According to r2SCAN+rVV10, the reaction O-[C10H23Si]* + MoCl5 → O-MoCl4* + [C10H23Si]Cl at a full inhibitor layer of (dimethylamino)dimethyl(octyl)silane (bound by SiMe2(nOct)(NMe2) + H* → SiC10H23* + C2H7N; 2.8 per nm²), less one molecule per cell, on amorphous SiO2 with 4.1 OH per 100 Å² of surface (1.45 nm² cell) (remark: one patch of a glass that a learned potential made; the reference layer relaxed to a lower form; the slab has a lower form) has a Bader charge of the reacting O atom at the transition state of -1.56 e, a Bader charge of the reacting Si atom at the transition state of 2.90 e, a Bader charge of the reacting Mo atom at the transition state of 2.16 e and a Bader charge of the reacting Cl atom at the transition state of -0.53 e.
According to r2SCAN+rVV10, the reaction Mo(CO)6 → Mo(CO)5* + CO on bare amorphous HfO2 (1.19 nm² cell) (remark: one patch of a glass that a learned potential made) has a Bader charge of the reacting O atom at the transition state of -1.27 e, a Bader charge of the reacting Mo atom at the transition state of 1.50 e and a Bader charge of the reacting C atom at the transition state of 1.14 e.